Calculated properties

As measured, MgF2 (P42/mnm) has a = 4.64, c = 3.06 Å (rutile). Within PBE+D3, tetragonal MgF2 is found to have a length of lattice vector a of 4.658 angstrom and a c lattice constant of 3.076 angstrom.

tetragonal scheelite BiVO4 (single point on the r2SCAN geometry) was studied in r2SCAN+DMFT at 600 K, paramagnetic, where its calculated E_g equals 3.00 eV.